formula  space group  theory  result
La$_{10}$Tl$_3$I$_4$  P31m, trigonal  r2SCAN meta-GGA  average volume per atom 33 Å^3/atom
hexachlorobenzene (C$_6$Cl$_6$)  P$\bar{1}$, triclinic  r2SCAN+rVV10  net magnetic moment μ 0.0 μ_B/atom
NiAl2S4  P-3m1  r2SCAN+rVV10  density 2.96 g cm⁻³; energy relative to competing phases 8 meV per atom; cohesive energy 4.56 eV atom⁻¹
BaPdTe  P6$_3$mc, hexagonal  DFT (PBE)  net magnetic moment μ 0.0 μ_B/atom